tetragonal LaEr2In intermetallic (space group No. 123)
functional: MACE-MPA-0 (machine-learned potential)
formation energy: -0.24 eV atom⁻¹

Cs2TeI6 (space group Fm-3m)
functional: AM05
formation energy: -1.11 eV atom⁻¹

monoclinic Zn2CdGe3As6 (space group No. 5)
functional: SCAN
remark: doubtful: it includes the strain energy of another functional's geometry
formation energy: -0.12 eV atom⁻¹

rhombohedral ZrInSeS (space group No. 160)
functional: SevenNet-0 (machine-learned potential)
formation energy: -1.08 eV atom⁻¹

orthorhombic Ba2CdO3 (barium cadmium oxide) (space group No. 71)
functional: SCAN
remark: doubtful: it includes the strain energy of another functional's geometry
formation energy: -2.24 eV atom⁻¹

rhombohedral GaB3N3P (space group No. 160)
functional: DFT (r2SCAN)
formation energy: -0.50 eV atom⁻¹

tetragonal HfTe (hafnium telluride) (space group No. 109)
functional: PET-OMat-S (machine-learned potential)
formation energy: -0.64 eV atom⁻¹

In4GaP4As (space group Imm2)
functional: r2SCAN+SOC
remark: doubtful: it includes the strain energy of another functional's geometry
formation energy: -0.39 eV atom⁻¹

Pt5Rh (space group P-62m)
functional: DFT (PBEsol)
formation energy: 0.07 eV atom⁻¹

monoclinic InGa3Sb4Se4 (space group No. 8)
functional: DFT-LDA
formation energy: -0.31 eV atom⁻¹

tetragonal ZnHg3S4 (zinc mercury sulfide) (space group No. 121)
functional: MACE-MPA-0 (machine-learned potential)
formation energy: -0.30 eV atom⁻¹

trigonal CaPbSeO6 (space group No. 149)
functional: DFT (r2SCAN)
formation energy: -1.36 eV atom⁻¹